DFT results

MgNb2O2F8 (C2/m) by SevenNet-l3i5+D3(BJ) (machine-learned potential) -> shear modulus (Hill average) 10.73 GPa, Young's modulus (Hill average) 27.76 GPa, highest zone-centre vibration of the computed cell 1053 cm⁻¹, Poisson's ratio (Hill average) 0.294
Mg3RuSc4 (P4/mmm) by SevenNet-l3i5 (machine-learned potential) -> shear modulus (Hill average) 22.10 GPa, Young's modulus (Hill average) 58.46 GPa, elastic constant C11 97.42 GPa, elastic constant C12 48.66 GPa, elastic constant C13 47.98 GPa, elastic constant C33 50.72 GPa
Mo2Nb3TaW2 (I4mm) by MACE-MPA-0 (machine-learned potential) -> shear modulus (Hill average) 79.58 GPa, Young's modulus (Hill average) 217.3 GPa, highest zone-centre vibration of the computed cell 245.4 cm⁻¹, energy of mixing from Ta2WMo and Nb2WMo in the P4/mmm structure 1.390 meV/atom, Poisson's ratio (Hill average) 0.366, longitudinal speed of sound in a polycrystal 5.493 km/s
LaGdGa2Al6 (Amm2) by PET-OMat-S (machine-learned potential) -> shear modulus (Hill average) 30.91 GPa, Young's modulus (Hill average) 80.96 GPa, highest zone-centre vibration of the computed cell 359.6 cm⁻¹, energy of mixing from LaGaAl3 and GdGaAl3 in the I4mm structure 4.939 meV/atom, Poisson's ratio (Hill average) 0.310, longitudinal speed of sound in a polycrystal 4.802 km/s
AlGaPSb (Pmm2) by DFT-PBEsol -> shear modulus (Hill average) 37.14 GPa, Young's modulus (Hill average) 93.83 GPa, Poisson's ratio (Hill average) 0.263, Vickers hardness (empirical estimate) 5.608 GPa, longitudinal speed of sound in a polycrystal 5.211 km/s
Al2Ni4ScTi (P4/mmm) by PET-OMat-S (machine-learned potential) -> shear modulus (Hill average) 56.77 GPa, Young's modulus (Hill average) 150.9 GPa, elastic constant C11 241.7 GPa, elastic constant C12 78.73 GPa, elastic constant C13 122.5 GPa, elastic constant C33 191.6 GPa
AlRuAs (P4/nmm) by MACE-MPA-0 (machine-learned potential) -> shear modulus (Hill average) 61.50 GPa, Young's modulus (Hill average) 156.0 GPa, elastic constant C11 205.8 GPa, elastic constant C12 64.58 GPa, elastic constant C13 61.17 GPa, elastic constant C33 226.6 GPa
HfZr3Mo6Cr2 (R3m) by MACE-MPA-0 (machine-learned potential) -> shear modulus (Hill average) 63.61 GPa, Young's modulus (Hill average) 169.6 GPa, highest zone-centre vibration of the computed cell 228.8 cm⁻¹, energy of mixing from Hf2Mo3Cr and Zr2Mo3Cr in the R-3m structure 0.567 meV/atom, Poisson's ratio (Hill average) 0.333, longitudinal speed of sound in a polycrystal 5.323 km/s
Cd2Hg2Se2STe (Pm) by Stillinger-Weber (force field) -> shear modulus (Hill average) 23.68 GPa, Young's modulus (Hill average) 61.61 GPa, highest zone-centre vibration of the computed cell 342.7 cm⁻¹, energy of mixing from Cd2Hg2Se3Te and Cd2Hg2S3Te in the Pm structure 6.639 meV/atom, Poisson's ratio (Hill average) 0.301, longitudinal speed of sound in a polycrystal 3.477 km/s
Ag4S3Se5Si2Zn2 (P1) by DFT-PBEsol -> shear modulus (Hill average) 19.58 GPa, Young's modulus (Hill average) 53.22 GPa, highest zone-centre vibration of the computed cell 484.0 cm⁻¹, energy of mixing from Ag2ZnSiS4 and Ag2ZnSiSe4 in the Pc structure -1.427 meV/atom, Poisson's ratio (Hill average) 0.359, longitudinal speed of sound in a polycrystal 4.140 km/s
Hg3MgSe3Te (Cm) by DFT-PBEsol -> shear modulus (Hill average) 13.71 GPa, Young's modulus (Hill average) 37.43 GPa, Poisson's ratio (Hill average) 0.365, longitudinal speed of sound in a polycrystal 3.048 km/s, transverse speed of sound in a polycrystal 1.403 km/s, elastic Debye temperature 152.3 K
Ag2CdSiSe4 (I-42m) by DFT (LDA) -> shear modulus (Hill average) 12.45 GPa, Young's modulus (Hill average) 35.13 GPa, elastic constant C11 75.88 GPa, elastic constant C12 60.77 GPa, elastic constant C13 59.80 GPa
Cd3HgTe6Zn2 (P3m1) by DFT-PBEsol -> shear modulus (Hill average) 16.27 GPa, Young's modulus (Hill average) 43.40 GPa, elastic constant C11 67.75 GPa, elastic constant C12 31.73 GPa, elastic constant C13 29.21 GPa
CuMo4RuW2 (Pmmm) by PET-OMAD-S (machine-learned potential) -> shear modulus (Hill average) 94.42 GPa, Young's modulus (Hill average) 252.3 GPa, Poisson's ratio (Hill average) 0.336, longitudinal speed of sound in a polycrystal 5.450 km/s, transverse speed of sound in a polycrystal 2.710 km/s, elastic Debye temperature 368.9 K
Ca2N3Sc (Immm) by MACE-MPA-0 (machine-learned potential) -> shear modulus (Hill average) 43.83 GPa, Young's modulus (Hill average) 115.5 GPa, Poisson's ratio (Hill average) 0.317, longitudinal speed of sound in a polycrystal 7.030 km/s, transverse speed of sound in a polycrystal 3.639 km/s, elastic Debye temperature 503.5 K
As6In7N (R3m) by SevenNet-l3i5 (machine-learned potential) -> shear modulus (Hill average) 17.69 GPa, Young's modulus (Hill average) 47.66 GPa, elastic constant C11 72.02 GPa, elastic constant C12 45.63 GPa, elastic constant C13 33.55 GPa, elastic constant C33 98.80 GPa
ordered CdS0.2Se0.8 (R3m) by PET-OMAD-S (machine-learned potential) -> shear modulus (Hill average) 14.81 GPa, Young's modulus (Hill average) 40.62 GPa, elastic constant C11 77.18 GPa, elastic constant C12 42.51 GPa, elastic constant C13 37.77 GPa, elastic constant C33 82.84 GPa
AgPt3 (Pmmm) by PET-OMAD-S (machine-learned potential) -> shear modulus (Hill average) 52.71 GPa, Young's modulus (Hill average) 146.2 GPa, Poisson's ratio (Hill average) 0.387, longitudinal speed of sound in a polycrystal 3.899 km/s, transverse speed of sound in a polycrystal 1.676 km/s, elastic Debye temperature 226.9 K
AlCuIn4S8 (P-42m) by DFT-PBEsol -> shear modulus (Hill average) 19.44 GPa, Young's modulus (Hill average) 49.34 GPa, elastic constant C11 51.92 GPa, elastic constant C12 28.71 GPa, elastic constant C13 27.75 GPa
COSc4 (P2/m) by DFT-PBEsol -> shear modulus (Hill average) 31.65 GPa, Young's modulus (Hill average) 85.36 GPa, Poisson's ratio (Hill average) 0.348, longitudinal speed of sound in a polycrystal 6.181 km/s, transverse speed of sound in a polycrystal 2.982 km/s, elastic Debye temperature 394.7 K
Al4AsBi3 (Pmm2) by DFT-PBEsol -> shear modulus (Hill average) 25.57 GPa, Young's modulus (Hill average) 65.20 GPa, Poisson's ratio (Hill average) 0.275, longitudinal speed of sound in a polycrystal 3.799 km/s, transverse speed of sound in a polycrystal 2.116 km/s, elastic Debye temperature 227.2 K
scheelite-type AgO4Tc (I41/a) by DFT-PBEsol -> shear modulus (Hill average) 11.20 GPa, Young's modulus (Hill average) 31.32 GPa, elastic constant C11 71.11 GPa, elastic constant C12 30.18 GPa, elastic constant C13 49.01 GPa
La2SnZn2 (Immm) by PET-OMat-S (machine-learned potential) -> shear modulus (Hill average) 22.25 GPa, Young's modulus (Hill average) 58.55 GPa, Poisson's ratio (Hill average) 0.316, longitudinal speed of sound in a polycrystal 3.497 km/s, transverse speed of sound in a polycrystal 1.815 km/s, elastic Debye temperature 204.3 K
LaLiRhSb (F-43m) by optB88-vdW -> shear modulus (Hill average) 38.04 GPa, Young's modulus (Hill average) 99.59 GPa, elastic constant C11 137.8 GPa, elastic constant C12 61.46 GPa, elastic constant C44 37.96 GPa